crystal  space group  system  functional  result
Ga₅TiO₉F  C2/m  (001) surface  band alignment in G0W0 (on r2SCAN's bands)  ionisation energy by G0W0 11.29 eV; electron affinity by G0W0 at the most stable face 6.34 eV
Gd₃Al₄Si₂O₄N₇  P4bm  -  r2SCAN+rVV10  bulk modulus 115 GPa
Ag₂CdSiS₄  I-4  -  r2SCAN+rVV10  formation energy -0.56 eV/atom
Y₄Pa₃As₇  I4/mmm  (001) surface, slab: large  RPBE  adsorption energy of H by RPBE 0.74 eV; adsorption energy of CO by RPBE -0.40 eV; adsorption energy of H less that of CO by RPBE 1.13 eV
Pd7B4  C2/c  (100) surface, slab: large  r²SCAN  adsorption energy of CO by r2SCAN -1.23 eV
lithium teflate (LiTeOF₅)  P1  -  r²SCAN  density 3.94 g/cm³; energy above competing phases 25 meV/atom; cohesive energy 3.58 eV/atom
MnP-type IrSi  Pnma  (111) surface  r²SCAN  surface energy 2.06 J/m2
LaUS₂  R-3m  -  r²SCAN  density 7.65 g/cm³; cohesive energy 5.90 eV/atom; states at Fermi level 0.59 per eV per atom